Computed values

r2SCAN meta-GGA run on Cs2CaVF6 in Fm-3m finished: volume = 16.9 Å3/atom
r2SCAN meta-GGA run on monoclinic GaMg₂Si₂N₅ in No. 4 finished: volume = 10.8 Å3/atom
r2SCAN meta-GGA run on tetragonal Co₄LaBaAs₄ in No. 123 finished: volume = 18.6 Å3/atom
GGA-PBE run on monoclinic RuSr₂NaO₆ in No. 14 finished: volume = 13.8 Å3/atom
GGA-PBE run on tetragonal In₂AuPdLa in No. 129 finished: volume = 24.2 Å3/atom
r2SCAN meta-GGA run on monoclinic Ti₂SBr₂ in No. 12 finished: maximum local magnetic moment = 1.10 μB, magnetization = 0.00 T, FM stabilisation energy against the most favourable competing order = -112 meV per magnetic atom
r2SCAN meta-GGA run on orthorhombic ZnOsSc in No. 63 finished: volume = 16.2 Å3/atom
r2SCAN meta-GGA run on orthorhombic TaMnAsO₂ in No. 63 finished: ΔE_f = -1.80 eV/atom
GGA-PBE run on monoclinic TiCrO₄ in No. 13 finished: ΔE_f = -2.40 eV/atom
r2SCAN meta-GGA run on Cu3Au-type Pb₃Na finished: magnetic moment per atom = 0.00 μB per atom
r²SCAN+U run on La2CoCrO6 in P21/c finished: volume = 11.5 Å3/atom
r²SCAN+U+V run on trigonal MoFeCl₆ in No. 163, element: Mo finished: mean r2SCAN linear-response U = 3.79 eV, r2SCAN linear-response inter-site V averaged over the ligands = 0.59 eV
r²SCAN+U run on ZnNiGe2O6 in C2/c finished: ΔE_f = -1.75 eV/atom
r2SCAN meta-GGA run on trigonal lanthanum lutetium oxide in No. 156 finished: volume = 14.6 Å3/atom
HSE06 hybrid DFT run on Cu2Mg2S3 in R-3m finished: calculated lowest direct bandgap = 2.72 eV
r2SCAN meta-GGA run on orthorhombic AlZnTa in No. 74 finished: shear modulus = 128 GPa, elastic modulus (E) = 306 GPa